Calculated properties

formula	case	theory	remark	result
a-In–Ga–Zn–O with cation ratio In:Ga:Zn = 1:1:2	O atom (neighbours Zn at 1.90 Å (which has 3 O), Zn at 1.98 Å (4 O), Zn at 2.00 Å (4 O), In at 2.24 Å (6 O); 2.55 Å from the defect) at an O vacancy (charge +2; the missing O was bonded to 2 In and 2 Zn; nearest metals Zn at 2.1 Å, In at 2.1 Å, In at 2.5 Å, Zn at 2.7 Å and Zn at 3.3 Å), 1 eV broadening, energy scale calibrated to ZnO's measured peak	LAK with a full core hole on r²SCAN geometries	such values missed their lab check; a learned potential made the glass	leading-edge position of the O K-edge XAS at σ_abs = 0.25 Mb 531.55 eV; absorption-weighted mean photon energy ⟨E⟩ at the O K edge from 528 to 548 eV 538.63 eV; energy of the 1st of 3 peaks in the oxygen K-edge X-ray absorption spectrum 535.0 eV; O K-edge absorption peak energy (2nd of 3 peaks) 538.1 eV; energy of the 3rd of 3 peaks in the O K-edge XAS spectrum 545.4 eV
antiparallel bilayer of CdI2-type PbCl2 on InSe in AbbA CbA stacking	sites lettered from the bottom, anions in capitals, strained to a common lattice	HSE06 on r²SCAN+rVV10 geometries	not checked against measurements	energy of the top of the valence band measured from the vacuum level on the upper side, at 0.19 of the distance from Γ to K -6.283 eV; wavefunction weight on layer 1 from the bottom at the valence band edge E_v 96 %; wavefunction weight on layer 2 from the bottom at the valence band edge E_v 4 %; E_C(Γ) − E_vac,top -4.212 eV; share of the CBM partial charge density in layer 1 from the bottom 91 %; share of the CBM partial charge density in layer 2 from the bottom 9 %
fluorine-covered α-cristobalite SiO2(101) at 4.9 F atoms/nm²	etch step (*O)3SiF + CHF3(g) → (*O)2SiF2 + *OCHF2 (CHF3 breaking the Si-O back bond), 1.63 nm² cell	r²SCAN+rVV10	not checked against measurements	binding energy of the reactant to the surface (negative if bound) -0.28 eV; relative energy of the product (separated reactants = 0) 0.35 eV; relative energy of the product at the best site found (separated reactants as zero) 0.28 eV
β-Si3N4	substitutional germanium impurity at the nitrogen site (Ge_N), charge -2, spin 1/2, on the N site with 3 Si at a mean 1.74 Å, about Cs symmetry, nucleus: N with 3 Si at 1.74 to 1.75 Å, 2.67 Å from the atom with the most spin	HSE06	this charge is never the stable one	¹⁴N isotropic hyperfine coupling constant 2.79 MHz; ¹⁴N anisotropic hyperfine constant b (A∥ = a + 2b) 1.00 MHz; C_Q(¹⁴N) -2.11 MHz; asymmetry of the EFG tensor 0.14; spin-up minus spin-down electron count in the atom's Voronoi cell 0.033 electrons; l = 0 projected spin population in the atom's PAW sphere 0.001 electrons